Computed values

r²SCAN+rVV10 run on BiInO2 in P63/mmc, (10-11) surface finished: surface energy = 0.9 J/m²
r2SCAN run on Mn2IrAl in Pmn21 finished: volume = 14 Å³ per atom